Simulation summary

We ran PET-OMAD-S (machine-learned potential) on tetragonal Sc<sub>4</sub>SiSe<sub>3</sub> in I4/mmm and found that its lowest optical-branch frequency at the BZ center (negative for an imaginary mode) is 90.90 cm⁻¹. When rhombohedral ordered Hg<sub>0.2</sub>Zn<sub>0.8</sub>S<sub>0.2</sub>Te<sub>0.8</sub> in R3m is calculated with r2SCAN50+SOC, the atomic volume is 27.6 Å³/atom. When rhombohedral Sr<sub>2</sub>RuGa in R3m (4.5 GPa) is calculated with HSEsol, the calculated E<sub>g</sub> is 0.00 eV. We ran DFT (PBEsol) on tetragonal ordered MgS<sub>0.5</sub>Se<sub>0.5</sub> in I-42d and found that its elastic stiffness coefficient c<sub>33</sub> is 64.69 GPa, its elastic stiffness coefficient c<sub>44</sub> is 25.10 GPa, its Poisson's ratio (Hill) is 0.359, its longitudinal sound velocity v<sub>l</sub> (polycrystalline) is 5.244 km s⁻¹, its transverse elastic wave velocity in the polycrystal is 2.462 km s⁻¹ and its Θ<sub>D</sub> (elastic) is 285.0 K. We ran HSE06 hybrid DFT on AuMgCu2 in P4/mmm and found that its formation enthalpy is -0.24 eV per atom. We ran TASK on rhombohedral CaLaAsTe in R3m and found that its electron effective mass is 0.39 m_0. We ran BEEF-vdW on rhombohedral TiAs<sub>2</sub>S<sub>6</sub> in R3 ((0001) in-plane biaxial strain of +1.5%) and found that its atomic volume is 27.2 Å³/atom. We ran HISS on HfZrZn2 in P4/mmm (remark: without LO-TO splitting) and found that its maximum zone-center phonon frequency (no LO-TO splitting) is 196 cm⁻¹.